Computed values

| Formula | Space group | Case | Functional | Average distance between the defect Al atom and 3 neighboring O atoms [angstrom] |
|---|---|---|---|---|
| alpha-quartz SiO2 | P3221 | Al on Si's site next to Sn on Si's site, charge 0, C1 symmetry | PBEsol at r2SCAN's lattice | 1.733 |